Simulation summary

bixbyite indium(III) oxide in Ia-3, cubic, pair made of molybdenum incorporated on the indium sublattice and silicon incorporated on the indium sublattice (Mo_In–Si_In), charge +2, spin 1, on the In site with 6 O at a mean 2.19 Å and the In site with 6 O at a mean 2.19 Å, about C1 symmetry, nucleus: Mo with 6 O at 1.92 to 2.27 Å, part of the defect and with the most spin | HSE06 (remark: transition-metal guests' couplings missed their lab check; the orbital term is left out, and may be large) | isotropic ⁹⁵Mo hyperfine coupling a: 81.8 MHz | anisotropic ⁹⁵Mo hyperfine constant b (A∥ = a + 2b): -11.5 MHz